Calculated properties

| formula | case | functional | remark | result |
|---|---|---|---|---|
| a shorted capacitor of tetragonal (P4mm) KNbO3 (001) between Rh(001) electrodes | 17 cation planes thick, ending in KO, fcc Rh strained to fit the film, abrupt single-domain model, at the interface that the polarization points away from | r²SCAN+rVV10 | not checked against measurements | surface density of contacts between the film's O and the electrode's Rh 6.3 per nm²; minimum O(film)–Rh(electrode) interatomic distance d_min 1.96 angstrom; mean contact distance between the film's oxygen and the electrode's rhodium atoms 1.96 angstrom; surface density of contacts between the film's K and the electrode's Rh 31.7 per nm²; minimum K(film)–Rh(electrode) interatomic distance d_min 2.67 angstrom; mean contact distance between the film's potassium and the electrode's rhodium atoms 3.47 angstrom |
| shorted ferroelectric capacitor with P4mm KNbO3(001) meeting the terminal Rh plane of RhAl(001) at both interfaces | 17 cation planes thick, ending in KO, CsCl-type RhAl strained to fit the film, abrupt single-domain model, at the interface that the polarization points toward | r²SCAN+rVV10 | not checked against measurements; the electrode is strained by up to 5.6% | surface density of contacts between the film's O and the electrode's Rh 6.3 per nm²; minimum O(film)–Rh(electrode) interatomic distance d_min 2.17 angstrom; mean contact distance between the film's oxygen and the electrode's rhodium atoms 2.17 angstrom; surface density of contacts between the film's K and the electrode's Rh 31.7 per nm²; minimum K(film)–Rh(electrode) interatomic distance d_min 2.61 angstrom; mean contact distance between the film's potassium and the electrode's rhodium atoms 3.48 angstrom |
| shorted metal-ferroelectric-metal structure of Pca2_1 HfO2(001) with Rh(111) as top and bottom electrodes | 8 cation planes thick, fcc Rh strained to fit the film, abrupt single-domain model, polarization counted from cubic fluorite, at the interface that the polarization points toward | r²SCAN+rVV10 | not checked against measurements; the electrode is strained by up to 5.8% | surface density of contacts between the film's O and the electrode's Rh 7.6 per nm²; minimum O(film)–Rh(electrode) interatomic distance d_min 2.15 angstrom; mean contact distance between the film's oxygen and the electrode's rhodium atoms 2.19 angstrom; surface density of contacts between the film's Hf and the electrode's Rh 34.4 per nm²; minimum Hf(film)–Rh(electrode) interatomic distance d_min 2.64 angstrom; mean contact distance between the film's hafnium and the electrode's rhodium atoms 3.18 angstrom |
| shorted metal-ferroelectric-metal structure of Pca2_1 Hf0.5Zr0.5O2(001) with Rh(110) as top and bottom electrodes | 8 cation planes thick, ordered alloy, fcc Rh strained to fit the film, abrupt single-domain model, polarization counted from cubic fluorite, at the interface that the polarization points toward | r²SCAN+rVV10 | not checked against measurements | surface density of contacts between the film's O and the electrode's Rh 7.6 per nm²; minimum O(film)–Rh(electrode) interatomic distance d_min 2.08 angstrom; mean contact distance between the film's oxygen and the electrode's rhodium atoms 2.14 angstrom; surface density of contacts between the film's Zr and the electrode's Rh 13.9 per nm²; minimum Zr(film)–Rh(electrode) interatomic distance d_min 2.58 angstrom; mean contact distance between the film's zirconium and the electrode's rhodium atoms 3.16 angstrom |